Crystal, Space group, Case, Theory, Remark, Result
phenacite-type Ge3N4, -, "Be at the Ge position (Be_Ge), substituted fraction x = 1/18", r²SCAN+rVV10, doubtful: it includes the strain energy of another functional's geometry, energy of substitution 1.42 eV
MoAs, P3m1, "neutral interstitial Mo (Mo_i), 36-atom simulation cell, As-rich chemical potentials", optPBE-vdW, -, E_f 6.03 eV